Compound, Symmetry, Case, Method, "Ratio of coherences' conductivity κC to total lattice thermal conductivity at 300 K (Boltzmann equation, machine-learned force field) [%]", "Γ_4ph/Γ_total of heat-carrying modes (300 K, BTE, ML potential) [%]", Cutoff MFP giving half of the total lattice thermal conductivity at 300 K by the BTE with a machine-learned force field [nm], "a-axis lattice thermal conductivity at 300 K (BTE, machine-learned potential) [W/(m·K)]", "b-axis lattice thermal conductivity at 300 K (machine-learned interatomic potential, phonon BTE) [W/(m·K)]", "c-axis phonon thermal conductivity κph at T = 300 K (Boltzmann transport equation, MLFF) [W/(m·K)]"
CaHfO3, "R-3, no. 148", temperature: 300, "Boltzmann equation in PET-MAD, on a structure that the potential relaxed and DFT didn't", 3.48, 3.4, 79.7, 10.27, 10.27, 7.76